| Crystal | Symmetry | System | Method | Remark | Substitution energy [eV] |
|---|---|---|---|---|---|
| TiGa2F8 | C2/m | point defect Ge_Ga, substitution level 1/6 | DFT-PBEsol | - | 1.56 |
| L12 VIr3 | - | point defect Cd_V, substitution level 1/8 | SCAN+rVV10 | doubtful: it includes the strain energy of another functional's geometry | 3.51 |
| rhombohedral BaBiO3 | R-3 | Ir substituting for Bi (site 2 of 2), 1 in 8 | SevenNet-0 (machine-learned potential) | - | 1.14 |
| W2TiMoTe8 | P1 | point defect Al_Mo, substitution level 1/4 | r²SCAN+rVV10 | - | 0.83 |
| ruthenium diboride | Pmmn | point defect Ge_Ru, substitution level 1/8 | BLYP | doubtful: it includes the strain energy of another functional's geometry | 4.83 |
| iridium dioxide | Pa-3 | point defect Br_O, substitution level 1/16 | DFT-r2SCAN | doubtful | 5.01 |
| V3Mo4 | R-3 | point defect W_Mo (next to 2 Mo and 6 V), substitution level 1/16 | DFT-PBEsol | - | 0.06 |
| Nb3Sb2Te5 | I-43m | point defect S_Te (4-fold site), substitution level 1/20 | DFT-PBEsol | - | -0.06 |
| WMo3S4Te4 | P-6m2 | point defect Bi_S (next to 3 Mo), substitution level 1/16 | rVV10 | - | 2.01 |
| tetragonal pentamolybdenum trisilicide | I4/mcm | point defect Ge_Si (next to 8 Mo and 2 Si), substitution level 1/18 | DFT-r2SCAN | - | 0.99 |
| Ru3Pt | P63/mmc | point defect Ag_Ru, substitution level 1/18 | DFT-r2SCAN | - | 1.30 |
| 4H-SnS2 | - | rhenium-on-tin substitution, sublattice concentration 1/8 | DFT (LDA) | doubtful: it includes the strain energy of another functional's geometry | 0.58 |
| 9R-BaRuO3 | R-3m | S substituting for O (site 2 of 2), 1 in 18 | SevenNet-l3i5 (machine-learned potential) | - | 2.10 |
| CdSn3Te4 | P4/mmm | point defect Cu_Sn (site 1 of 2), substitution level 1/12 | DFT-HSE06 | doubtful: the cells may differ in a second way, such as a distortion that only some of them made, so their differences needn't come from the stated change | 0.35 |
| Sr2VPO7 | Cm | point defect Na_Sr, substitution level 1/6 | optB88-vdW | doubtful: it includes the strain energy of another functional's geometry | 5.21 |
| SrAu3Zn2 | P6/mmm | point defect Ga_Zn, substitution level 1/12 | PET-MAD-S 1.6 (machine-learned potential) | - | -0.01 |
| Sc4IrPt2Zn | R-3m | point defect La_Sc (8-fold site), substitution level 1/16 | MACE-MPA-0 (machine-learned potential) | - | 1.02 |
| InAlP2 | Pm | point defect Se_P (site 1 of 6), substitution level 1/12 | r²SCAN+D3(BJ)+SOC | - | 0.59 |
| scandium oxide fluoride | P41212 | point defect S_O, substitution level 1/16 | GAM | doubtful: it includes the strain energy of another functional's geometry | 3.87 |
| HgAt2 | P42/nmc | point defect Li_Hg, substitution level 1/8 | optB88-vdW | doubtful: it includes the strain energy of another functional's geometry | -1.28 |
| LaY2In9 | P4/mmm | point defect Pb_In (site 3 of 4), substitution level 1/18 | DFT-HSE06 | doubtful: it includes the strain energy of another functional's geometry | 0.29 |
| Pd2Sn3 | P63/mmc | point defect In_Pd, substitution level 1/12 | DFT-r2SCAN | doubtful | 1.54 |
| lead(IV) oxide | Pnma | point defect Si_Pb, substitution level 1/8 | PET-OMat-S (machine-learned potential) | - | -3.98 |
| BaPbSn2O6 | Pmm2 | Sr substituting for Ba, 1 in 4 | r²SCAN+rVV10 | - | 0.10 |
| BaV2P2 | I4/mmm | point defect Cr_V, substitution level 1/10 | r²SCAN-L | doubtful: it includes the strain energy of another functional's geometry | 0.63 |
| La2C2N4O | C2/c | point defect Ca_La, substitution level 1/8 | DFT-HSE06 | - | 3.99 |
| YGe2NbO8 | I-4m2 | Ga substituting for Ge (site 1 of 2), 1 in 8 | DFT-r2SCAN | - | 1.65 |
| EuGe2-type barium silicide | - | point defect Ta_Ba, substitution level 1/9 | DFT-r2SCAN | - | 3.18 |
| Mg3Ir2Cu | C2/m | Ag substituting for Ir, 1 in 8 | DFT-r2SCAN | - | 0.46 |
| FeSb4 | C2 | point defect Pt_Fe, substitution level 1/6 | r²SCAN+rVV10 | - | -1.02 |
| Sr2Ca3LaTe6 | C2/m | point defect K_Sr, substitution level 1/6 | vdW-DF2 | doubtful: it includes the strain energy of another functional's geometry | 0.21 |
| SrCd2As2 | P-3m1 | point defect Cu_Cd, substitution level 1/12 | BLYP | doubtful: it includes the strain energy of another functional's geometry | 0.95 |